Calculated properties

tetragonal silver indium selenide in P4/nmm, (100) surface, t_film = 7.9 Å by GGA-PBEsol → ionization potential (IP) 4.69 eV